Computed values

Task: estimate the AMSET without the carriers' screening of phonons (r2SCAN's bands fitted to HSE06's, with spin-orbit coupling) result for In₄Se₃S (P6₃mc, No. 186).
Answer: share of polar phonons in the pure crystal's scattering of electrons at 300 K 97 %, ratio of the best axis's peak power factor with electrons at 300 K by AMSET to the worst axis's at that doping 1.2, peak power factor with electrons at 300 K by AMSET along the best axis 4.2 μW/(cm K²), conductivity with 10¹⁹ electrons per cm³ at 300 K by AMSET 345 S/cm and mobility with 10¹⁹ electrons per cm³ at 300 K by AMSET 215 cm²/(V s)

Q: What does AMSET without the carriers' screening of phonons (r2SCAN's bands fitted to HSE06's, with spin-orbit coupling) give for TlInSe2 (I4/mcm)?
A: The share of polar phonons in the pure crystal's scattering of electrons at 300 K is 99 %, the ratio of the best axis's peak power factor with electrons at 300 K by AMSET to the worst axis's at that doping is 2.6, the peak power factor with electrons at 300 K by AMSET along the best axis is 3.7 μW/(cm K²), the conductivity with 10¹⁹ electrons per cm³ at 300 K by AMSET is 38 S/cm and the mobility with 10¹⁹ electrons per cm³ at 300 K by AMSET is 23 cm²/(V s).

Q: What does AMSET without the carriers' screening of phonons (r2SCAN's bands fitted to HSE06's, with spin-orbit coupling) give for SnGeTe₂ (R3m, No. 160)?
A: The share of polar phonons in the pure crystal's scattering of electrons at 300 K is 81 %, the ratio of the best axis's peak power factor with electrons at 300 K by AMSET to the worst axis's at that doping is 1.3, the peak power factor with electrons at 300 K by AMSET along the best axis is 39.2 μW/(cm K²), the conductivity with 10¹⁹ electrons per cm³ at 300 K by AMSET is 342 S/cm and the mobility with 10¹⁹ electrons per cm³ at 300 K by AMSET is 213 cm²/(V s).

Q: What does AMSET without the carriers' screening of phonons (r2SCAN's bands fitted to HSE06's, with spin-orbit coupling) give for CaSc₂Se₄ (P2/m, No. 10)?
A: The share of polar phonons in the pure crystal's scattering of electrons at 300 K is 99 %, the ratio of the best axis's peak power factor with electrons at 300 K by AMSET to the worst axis's at that doping is 3.4, the peak power factor with electrons at 300 K by AMSET along the best axis is 6.1 μW/(cm K²), the conductivity with 10¹⁹ electrons per cm³ at 300 K by AMSET is 52 S/cm and the mobility with 10¹⁹ electrons per cm³ at 300 K by AMSET is 32 cm²/(V s).